Computed values

TiSi₂O₆ (C2, monoclinic) / DFT (r2SCAN) (remark: doubtful) / m_e*: 6.64 m0
Y₂HfTiO₇ (Cm, monoclinic), -3% biaxial strain in the (010) plane / LDA+U / m_e*: 2.53 m0
BaSrHf₂O₆ (Imm2, orthorhombic) / MS2 / m_e*: 0.59 m0
HfTiO₄ (P-4m2, tetragonal), at 6 GPa / DFT (r2SCAN) (remark: doubtful) / m_e*: 1.15 m0
Pb₂ScTaO₆ (Pmm2, orthorhombic) / DFT (LDA) / m_e*: 0.32 m0
beta-Li₃PO₄ / DFT-PBEsol / m_e*: 0.61 m0
Hf₂SnGeO₈ (Cmmm, orthorhombic), -0.5% biaxial strain in the (001) plane / SCAN / m_e*: 0.36 m0
CdPb₃STe₃ (Pmm2, orthorhombic) / r²SCAN+rVV10 / m_e*: 0.45 m0
GaAlN₂ (R3m, rhombohedral), +3% biaxial strain in the (0001) plane / DFT (r2SCAN) / m_e*: 0.21 m0
Al₈P₇As (Cm, monoclinic) / MS2 / m_e*: 0.32 m0
Si / DFT-PBE / m_e*: 0.27 m0 [measured: electron mass 1.09 m_e (diamond, single averaged value)]
thortveitite-type In₂Ge₂O₇ (C2/m, monoclinic), at 6 GPa / PBE+D3 / m_e*: 0.24 m0
24R-SiC, +3% biaxial strain in the (0001) plane / SCAN / m_e*: 0.41 m0 [measured: unstrained SiC (α, P63mc): electron mass 0.6 m_e (averaged effective mass)]
LaSbSc2O6 (R32), at 12 GPa / DFT (r2SCAN) / m_e*: 0.41 m0
LaYNb₂O₈ (C2, monoclinic), +1.12% shear strain between [001] and [010] / DFT-PBE (remark: doubtful) / m_e*: 1.48 m0
Ga₂Al₃P₄As (Imm2, orthorhombic) / MS2 (remark: doubtful) / m_e*: 0.37 m0
LaLuAl₂O₆ (I-42m, tetragonal) / DFT-PBE / m_e*: 0.77 m0
Cd2ZnTe3 (I-4m2) / AM05 / m_e*: 0.07 m0
Ca₂ZrHfO₆ (I4/m, tetragonal) / DFT-PBE / m_e*: 0.86 m0
RbScPBr (R3m) / DFT-PBE / m_e*: 1.39 m0
RbCuO (I4/mmm, tetragonal) / mBJ / m_e*: 0.55 m0
LaScO3 (P3m1), at 8 GPa / mBJ (remark: doubtful) / m_e*: 1.58 m0
HfZrSe₄, two-dimensional structure / rVV10 (remark: doubtful) / m_e*: 0.29 m0
GaScO3 (P3m1) / WC / m_e*: 0.37 m0